formula	space group	system	theory	remark	result
ScZrRuCo	F-43m	Ni substituting for Co, 1 in 8	DFT-r2SCAN	-	lattice parameter a 6.408 Å; average bond length at the dopant site (8 nearest neighbors) 2.788 Å; change in average atomic volume 1.720 %
PbBiSbO6	P312	-	r²SCAN-L	-	m_h* (harmonic average over directions) 0.731 m_0; enthalpy of mixing ΔH_mix from the P-31m end members PbSb2O6 and PbBi2O6 5.659 meV/atom
orthorhombic CaPtGa2	Cmcm, #63	-	BEEF-vdW	doubtful: it includes the strain energy of another functional's geometry	heat of formation -0.73 eV per atom
RuIr3Co3	P63/m	neutral Ru vacancy, 28-atom cell	DFT-r2SCAN	-	average DOS within approximately ±0.4 eV of the Fermi level 1.061 states/eV per atom; degree of spin polarisation around E_F -1.81 %; maximum atom-resolved spin moment 2.021 μB
rhombohedral Ca2Rh3Pt	R-3m, #166	Ni incorporated on the Rh sublattice (Ni_{Rh}), 1 in 12	DFT-HSE06	-	average DOS within approximately ±0.4 eV of the Fermi level 0.470 states/eV per atom
tetragonal La2Ni3PtSi4	P-4m2, #115	-	DFT-r2SCAN	-	lattice parameter a 4.091 Å; c-axis length 9.877 Å; calculated density 7.646 g cm⁻³; ⟨d_NN⟩ 2.546 Å; average bond length from Si to its 4 closest atoms 2.398 Å
trigonal In3Ga5Se8	P3m1, #156	Pb incorporated on the Ga sublattice (Pb_{Ga}) (site 4 of 5), 1 in 15	r²SCAN+D3(BJ)	-	lattice parameter a 3.882 Å; c-axis length 32.84 Å; average bond length at the dopant site (4 nearest neighbors) 2.801 Å; change in average atomic volume 1.714 %
Ti2ZrMoSe8	-	neutral Ti vacancy (V_{Ti}) in a sheet, 24-atom cell	PBEsol+DMFT	-	largest lasting magnetic moment of any d shell in the paramagnetic regime 0.159 μB; largest instantaneous d-shell moment m_inst 1.783 μB